Calculated properties

With r2SCAN, we obtain for C14H14Cl2N2OZn (P-1) (2 GPa) (remark: doubtful) an electron band mass of 7.12 m_e.